First-principles data

Within r2SCAN, cubic K3BiO3 (space group P2_13) is found to have a bulk modulus of 21 GPa.